Task: estimate the PBEsol result for nickel replacing rhodium (Ni$_{Rh}$) (site 1 of 3) in orthorhombic Sr$_2$LaRh$_4$Sb$_3$ in C222, no. 21 (1/12 substitution).
Answer: unit cell dimension a 6.456 angstrom, b 6.446 angstrom, lattice constant c 10.86 angstrom, average of the 4 shortest interatomic distances from the doping site 2.547 angstrom and relative change in mean atomic volume -0.267 %

Experimentally, MoIr3 (P63/mmc) has a = 5.487, c = 4.385 Å (MgCd3 type).
Task: estimate the r2SCAN result for hexagonal MoIr$_3$ in P6$_3$/mmc, no. 194.
Answer: unit cell dimension a 5.512 angstrom, lattice constant c 4.395 angstrom, mass per unit volume 19.31 g cm⁻³, mean NN distance 2.713 angstrom and mean Ir–neighbor distance (12 nearest neighbors) 2.734 angstrom

Q: What does r2SCAN give for gallium replacing aluminum (Ga$_{Al}$) (site 4 of 4) in rhombohedral Al$_4$N$_2$PAs in R3m, no. 160 (1/16 substitution)?
A: The unit cell dimension a is 3.496 angstrom, the lattice constant c is 35.23 angstrom, the average of the 3 shortest interatomic distances from the doping site is 2.171 angstrom and the relative change in mean atomic volume is 0.602 %.

Task: estimate the HSE06 result for gallium replacing aluminum (Ga$_{Al}$) in monoclinic AlNbO$_4$ in C2/m, no. 12 (25% Ga-doped).
Answer: unit cell dimension a 12.19 angstrom, b 3.771 angstrom, lattice constant c 6.493 angstrom, average of the 6 shortest interatomic distances from the doping site 1.971 angstrom and relative change in mean atomic volume 1.516 %

Task: estimate the r2SCAN result for Ga substituting for Co in CoPtGeSi in Pmc21 (1 in 8).
Answer: unit cell dimension a 3.498 angstrom, b 5.969 angstrom, lattice constant c 5.404 angstrom, average of the 10 shortest interatomic distances from the doping site 2.640 angstrom and relative change in mean atomic volume 1.938 %

Task: estimate the r2SCAN result for zinc replacing copper (Zn$_{Cu}$) (next to 6 Co, 2 Cu and 4 Pt) in orthorhombic Co$_3$Pt$_2$Cu$_3$ in Pmmm, no. 47 (1/12 substitution).
Answer: unit cell dimension a 3.778 angstrom, b 3.766 angstrom, lattice constant c 7.103 angstrom, average of the 12 shortest interatomic distances from the doping site 2.632 angstrom and relative change in mean atomic volume 0.443 %

Task: estimate the PBEsol result for cadmium replacing tin (Cd$_{Sn}$) in rhombohedral In$_6$Sn in R$\bar{3}$, no. 148 (1/5 substitution).
Answer: unit cell dimension a 13.97 angstrom, lattice constant c 3.217 angstrom, average of the 8 shortest interatomic distances from the doping site 3.111 angstrom and relative change in mean atomic volume -0.529 %

Experimentally, Co2FeSi (Fm-3m) has a = 5.64 Å (298 K).
Q: What does PBEsol give for Heusler Co$_2$FeSi?
A: The unit cell dimension a is 5.548 angstrom.